Simulation summary

We ran WC on VFe2Sn (space group Fm-3m) (remark: not the ground state) and found that its average DOS within approximately ±0.4 eV of the Fermi level is 1.005 states/eV per atom, its spin polarisation near the Fermi level is 45.22 % and its largest local spin magnetic moment μ_spin is 0.571 μ_B.

When Li substituting for Cu (site 1 of 2) in BaSr3Cu2O6 (space group C2) (25% Li) is calculated with DFT (r2SCAN), the average DOS within approximately ±0.4 eV of the Fermi level is 0.129 states/eV per atom.

We ran optB88-vdW on NbTa2N3 (space group Pmc2_1) and found that its average DOS within approximately ±0.4 eV of the Fermi level is 0.123 states/eV per atom.

We ran DFT-PBEsol on TiMoS4 (space group Cm) and found that its average DOS within approximately ±0.4 eV of the Fermi level is 0.292 states/eV per atom.